First-principles data

Crystal  Space group  Method  ε1 at 633 nm  Optical dielectric constant (imaginary part, 633 nm)
Se1 Te3  P4/mmm  r2SCAN+rVV10  -34  3.1
Al1 Au1 N2 Zr4  P-6m2  DFT-r2SCAN  0.77  18
Al3 Co1 Cu2 Hf2 Zr1  Amm2  DFT-r2SCAN  -0.37  21
NbNi9Ge2  P4/mmm  DFT-r2SCAN  -6.8  28
La4Ni2Cu5  P2/m  DFT-r2SCAN  -4.8  18
As7 Ca4 Ir8  P21/m  DFT-r2SCAN  5.5  17
As1 Cr1 Ti1  P-62m  DFT-r2SCAN  5.5  27
Ag2 Au1 Ge1 Se4  I-4  r2SCAN+rVV10  4.0  5.2
In1 Te2 Y1  R-3m  r2SCAN+rVV10  16  2.6
C1 Hf4 N1 S2  P-3m1  DFT-r2SCAN  -2.5  17
ZrCuGeAs  P4/nmm  DFT-r2SCAN  7.1  19
La2Ru2Ir3B4  Fmmm  DFT-r2SCAN  9.1  18
Ag1 Ca2 Ge2 Si1  Fmmm  DFT-r2SCAN  17  14
Cu2 In3 Sc3  P-62m  DFT-r2SCAN  -2.6  20
Cu2AgZn  Pmmn  DFT-r2SCAN  -20  6.4
Ir1 Zn2  I4/mmm  DFT-r2SCAN  -1.8  21
Ir3 La2 P4 Ru1  P-4m2  DFT-r2SCAN  7.0  14
Ga9 Ni2 Y3  Immm  DFT-r2SCAN  5.6  25
Bi2 P1 Pd3  Cmcm  DFT-r2SCAN  -4.0  24
Sc2MoFe3  P63/mmc  DFT-r2SCAN  -2.3  20
Rh4 Sn1 Y3  R-3m  DFT-r2SCAN  0.10  11
Hf3 S1  Cmcm  DFT-r2SCAN  3.8  25
TiP-type zirconium monoarsenide  -  DFT-r2SCAN  -2.9  16
La1 Mg11 Pd1  C2/m  DFT-r2SCAN  -19  17